Simulation summary

Q: What does DFT-r2SCAN give for Sc5O7 in C2/m?
A: The bulk modulus is 193 GPa.